{"formula": "CaCu4In8", "sg": "C2/m", "case": "neutral copper-on-indium antisite defect (10-fold site), 26-atom supercell", "xc": "PBEsol", "electronic DOS in a window of about ±0.4 eV centered on the Fermi energy [states/eV per atom]": 0.326}
{"formula": "TiMoCN", "sg": "P63mc", "xc": "HSE06", "electronic DOS in a window of about ±0.4 eV centered on the Fermi energy [states/eV per atom]": 0.235, "spin polarization around the Fermi energy [%]": -2.77, "largest atomic spin magnetic moment [μ_B]": 0.540}